First-principles data

crystal & symmetry & system & theory & remark & ΔE$_f$ [eV per atom] \\
\hline
NbMoAs4 & P2/c & 2 + 2 superlattice & mBEEF & doubtful: it includes the strain energy of another functional's geometry & -0.4 \\
SrCaPt4Sb4 & P4mm & 1 + 1 superlattice & r²SCAN & - & -0.8 \\
CoCrGe & P6$_3$/mmc, no. 194 & - & LAK & doubtful: it includes the strain energy of another functional's geometry & 0.2 \\
BaCaPb & Pnma & - & GGA-PBEsol & - & -0.6 \\